Simulation summary

compound & space group & theory & positron lifetime in the perfect crystal [ps] \\
\hline
nickel orthosilicate (Ni$_{2}$SiO$_{4}$) & #227 & r2SCAN, with the LDA for the positron & 123.1 \\
spinel cobalt rhodite & - & r2SCAN, with the LDA for the positron & 144.3 \\